{"formula": "Ga3V(NO2)4(NO3)16", "sg": "C2", "xc": "r2SCAN+rVV10", "remark": "the magnetic order is undecided", "net magnetization [Bohr magnetons per atom]": 0.03}